Q: What does r²SCAN give for O4 Sn3 Zn1 (Fm3̄m, cubic)?
A: The computed Kane energy EP of the lowest direct interband transition is 0.00 eV.

Q: What does r2SCAN+rVV10 give for Ca5 Li2 S8 Si4 (P3̄m1, trigonal)?
A: The computed Kane energy EP of the lowest direct interband transition is 1.31 eV.

Task: estimate the r2SCAN+rVV10 result for Cu2HgSiTe2Se2 (C2).
Answer: computed Kane energy EP of the lowest direct interband transition 1.64 eV

Q: What does r²SCAN give for Bi2 Na4 Sr1 (R3̄m, rhombohedral)?
A: The computed Kane energy EP of the lowest direct interband transition is 3.66 eV.

Task: estimate the r2SCAN+rVV10 result for S2 W1 (P6̄2c, hexagonal) (gap: HSE06, wavelength: 589, thickness: 500).
Answer: computed Kane energy EP of the lowest direct interband transition 0.00 eV

Q: What does r2SCAN+rVV10 give for luzonite-type In₀.₂₅Ga₀.₇₅As?
A: The computed Kane energy EP of the lowest direct interband transition is 14.76 eV.

Q: What does r2SCAN+U give for O6 V2 W1 (Pbcn, orthorhombic)?
A: The computed Kane energy EP of the lowest direct interband transition is 0.04 eV, the computed optical absorption edge minus bandgap is 0.40 eV, the Δn at 589 nm is 0.082 and the n(589 nm) is 2.61.

Q: What does r2SCAN+U give for Fe1 O3 V1 (R32, rhombohedral)?
A: The computed Kane energy EP of the lowest direct interband transition is 0.05 eV, the computed optical absorption edge minus bandgap is 0.22 eV, the Δn at 589 nm is 0.277 and the n(589 nm) is 2.12.

Task: estimate the r2SCAN+U result for O3 Ti2 (Immm, orthorhombic).
Answer: computed Kane energy EP of the lowest direct interband transition 0.00 eV, computed optical absorption edge minus bandgap 0.52 eV, Δn at 589 nm 0.015 and n(589 nm) 2.39

Task: estimate the r²SCAN result for P4 Se2 Si1 (P1̄, triclinic).
Answer: computed Kane energy EP of the lowest direct interband transition 1.83 eV

Q: What does r²SCAN give for Pt1 S8 W2 Zn1 (P4₂/mcm, tetragonal)?
A: The computed Kane energy EP of the lowest direct interband transition is 0.00 eV.

Q: What does r²SCAN give for S3 Si1 Y1 (R3̄, rhombohedral)?
A: The computed Kane energy EP of the lowest direct interband transition is 0.02 eV.

Q: What does r²SCAN give for Mg2Ti3O8 (Pmn21) (gap: HSE06, wavelength: 589, thickness: 500)?
A: The computed Kane energy EP of the lowest direct interband transition is 0.18 eV.

Task: estimate the r2SCAN+rVV10 result for ordered Hg₀.₅Cd₀.₅Te (P4̄m2, tetragonal).
Answer: computed Kane energy EP of the lowest direct interband transition 11.29 eV

Q: What does r2SCAN+U give for La1 Mo1 O6 Sr1 Tc1 (P2₁, monoclinic)?
A: The computed Kane energy EP of the lowest direct interband transition is 0.25 eV, the computed optical absorption edge minus bandgap is 0.45 eV, the Δn at 589 nm is 2.784 and the n(589 nm) is 2.63.

Task: estimate the r²SCAN result for B2 K1 Li11 O16 P6 (Imm2, orthorhombic).
Answer: computed Kane energy EP of the lowest direct interband transition 0.01 eV

Q: What does r²SCAN give for BaMg2P2 (P-3m1)?
A: The computed Kane energy EP of the lowest direct interband transition is 2.58 eV.

Q: What does r²SCAN give for ordered Ga₀.₅Al₁.₅Te₃ (Pm, monoclinic) (gap: HSE06, wavelength: 589, thickness: 500)?
A: The computed Kane energy EP of the lowest direct interband transition is 0.06 eV.

Q: What does r2SCAN+rVV10 give for Cs1 Ga1 S4 Sn1 (P2/c, monoclinic)?
A: The computed Kane energy EP of the lowest direct interband transition is 0.00 eV.

Task: estimate the r²SCAN result for Lu2 O7 Pb4 (Iba2, orthorhombic).
Answer: computed Kane energy EP of the lowest direct interband transition 0.17 eV

Q: What does r2SCAN+D4 give for orthorhombic GeS (Pnma, orthorhombic)?
A: The computed Kane energy EP of the lowest direct interband transition is 0.16 eV.

Task: estimate the r²SCAN result for calcium ferrite-type NaScTiO₄.
Answer: computed Kane energy EP of the lowest direct interband transition 0.00 eV